{"formula": "InTi3N2", "sg": "P63/mmc", "xc": "r²SCAN", "quadrupole coupling size (N) [MHz]": 0.062, "highest NQR line (N) [MHz]": 0.046}
{"formula": "VF4", "sg": "C2/c", "xc": "r²SCAN+U+rVV10", "net moment [μB per atom]": 0.20}
{"formula": "Fe2IrSi", "sg": "Immm", "xc": "r²SCAN", "nearest neighbours (Fe–Fe) [Å]": 2.48, "nearest neighbours (Ir–Si) [Å]": 2.48}
{"formula": "SrLaPt2In4", "sg": "Amm2", "xc": "r²SCAN", "remark": "metallic, and in good metals electrons carry most of the heat", "bulk over shear modulus": 2.55, "longitudinal sound speed [km/s]": 3.44, "transverse sound speed [km/s]": 1.75, "mean sound speed [km/s]": 1.96, "Debye temperature [K]": 202, "minimum lattice thermal conductivity [W/(m K)]": 0.46}
{"formula": "DyScSb", "sg": "P4/nmm", "xc": "r²SCAN+rVV10", "wavelength (dip in reflectance) [nm]": 500, "reflectance (dip in reflectance) [%]": 35}
{"formula": "SrCaAgTe3", "sg": "Cmcm", "xc": "r²SCAN+rVV10", "states at the Fermi level [per eV per atom]": 0.53}
{"formula": "Cu8O8(NO3)", "sg": "Fmm2", "xc": "r²SCAN", "resistivity times mean free path along worst axis [×10⁻¹⁶ Ω m²]": 141, "spin polarisation of current [%]": 100}
{"formula": "TiPd2Zn2In", "sg": "P-3m1", "xc": "r²SCAN", "electrons per atom (filled shells, In 5s)": 1.3, "band centre from the Fermi level (filled shells, In 5s) [eV]": -6.10, "electrons per atom (filled shells, In 5p)": 2.8, "band centre from the Fermi level (filled shells, In 5p) [eV]": -3.11}
{"formula": "IrZn13", "sg": "C2/m", "xc": "r²SCAN", "nearest neighbours (Zn–Zn) [Å]": 2.48, "nearest neighbours (Ir–Zn) [Å]": 2.54}
{"formula": "C10H10N4NiS4", "sg": "C2/c", "xc": "r²SCAN+rVV10", "mean Bader charge (Ni) [e]": 0.55, "mean Bader charge (C) [e]": 0.37, "mean Bader charge (N) [e]": -1.27, "mean Bader charge (H) [e]": 0.09, "mean Bader charge (S) [e]": -0.02}
{"formula": "TaV2MoO6", "sg": "R3", "xc": "r²SCAN", "mean spins with what they induce (Mo) [μB]": 2.39}
{"formula": "BaLaBi2S6", "sg": "P21/c", "xc": "r²SCAN+rVV10", "electron mass (along a) [m_e]": 0.21, "electron mass (normal to the ab plane) [m_e]": 5.3, "electron mass (along b) [m_e]": 8.1}
{"formula": "K3OsN3", "sg": "Cmcm", "xc": "r²SCAN", "calculated band gap [eV]": 2.49}
{"formula": "HfNi4Ga3", "sg": "P4/mmm", "xc": "r²SCAN", "calculated band gap with spin-orbit coupling [eV]": 0.00}
{"formula": "Li2CuBr2Cl", "sg": "Cmc21", "xc": "HSE06", "calculated least direct gap [eV]": 4.09, "calculated band gap with spin-orbit coupling [eV]": 4.03}
{"formula": "C12H18Br4", "sg": "Cc", "xc": "r²SCAN+rVV10", "distance to the next valence band [eV]": 0.00}
{"formula": "PaOAt3", "sg": "C2/m", "xc": "r²SCAN+rVV10", "nearest neighbours (Pa–O) [Å]": 2.22, "nearest neighbours (Pa–At) [Å]": 3.00}
{"formula": "Tl3CeBi2Se6", "sg": "C2/m", "xc": "r²SCAN+rVV10", "magnetisation [T]": 0.032}
{"formula": "Fe2NiZn", "sg": "P4mm", "xc": "r²SCAN", "magnetisation [T]": 1.46, "spin polarisation at Fermi level [%]": -46}
{"formula": "Y6Ge2PS3", "sg": "C2/m", "xc": "r²SCAN", "reflectance (450 nm) [%]": 31, "reflectance (550 nm) [%]": 32, "reflectance (633 nm) [%]": 35, "reflectance (650 nm) [%]": 35}
{"formula": "AgSbOSe", "sg": "P21", "case": "121Sb Mössbauer spectrum", "xc": "r²SCAN", "mean isomer shift against InSb [mm/s]": -4.53}
{"formula": "C10H8F3LiN4O", "sg": "P-1", "xc": "r²SCAN+rVV10", "elastic constant (C11) [GPa]": 21.1, "elastic constant (C12) [GPa]": 12.3, "elastic constant (C13) [GPa]": 11.2, "elastic constant (C22) [GPa]": 44.1, "elastic constant (C23) [GPa]": 10.0, "elastic constant (C33) [GPa]": 19.1}
{"formula": "Hf2FeIr2CuGa2", "sg": "P-4m2", "xc": "r²SCAN", "log moment slope with log volume": 2.27, "hydrostatic bulk modulus [GPa]": 181}
{"formula": "Mg2Co3O8", "sg": "P-1", "xc": "r²SCAN+U", "shear modulus [GPa]": 67.2, "Young's modulus [GPa]": 178, "Poisson ratio": 0.32, "density [g/cm³]": 4.66, "hydrostatic bulk modulus [GPa]": 168, "universal anisotropy index": 1.9}